Simulation summary

## 4H-SiC (space group P63mc), Mg on Si's site next to Si on C's site, on the quasi-cubic site of C and the quasi-cubic site of Si, net spin 1 μB at charge +1 and 0 μB at charge 0, in a metastable form at charge +1
DFT (r2SCAN) results
remark: one charge is never the lowest (negative U); such values missed their lab check
PL FWHM (0 K, electron capture, initial charge +1): 0.31 eV